Q: What does RPBE at r²SCAN's lattice give for the complex formed by sulfur incorporated on the oxygen sublattice and boron incorporated on the silicon sublattice in α-quartz SiO$_{2}$ in No. 154 (charge +2, C1 symmetry, local vibrational mode: the highest of 2) (remark: its lab check passed, but had no case like this)?
A: The harmonic wavenumber is 1445 cm-1.

Q: What does hybrid DFT (HSE06) give for Al on Hf's site in a stack of monoclinic HfO$_{2}$(010) between Mo(110) electrodes (in m-HfO$_{2}$, 10.4 Å from the outermost atomic plane of the electrode at interface 1, coordinated by 7 O, 9.4×10¹³ cm⁻²) (remark: one site in one model)?
A: The charge state at the electrode's Fermi level is -1 e, the number of Bader electrons that the electrode gains from the defect is -0.24, the length of the Al atom's shortest bond, to O is 1.85 Å and the Bader charge of the Al atom is 2.59 e.

Task: estimate the DFT (r2SCAN) result for the Σ3 (111)[1-10] symmetric tilt grain boundary in rock-salt TiN.
Answer: radius of the largest interstitial hole, to the nearest nucleus 1.84 Å

Q: What does ωB97M-V//ωB97X-D3(BJ) give for the gas-phase dissociation SiMe3(iPr)⁺ → SiMe2(iPr) + CH3⁺ (remark: not checked against measurements)?
A: The dissociation energy at 0 K is 5.32 eV.